MEAM (force field) gives platinum (Fm-3m) (+4.5% [110] uniaxial strain) an energy relative to the unstrained cell of 14.04 meV/atom and a uniaxial stress, positive in tension of 6.155 GPa.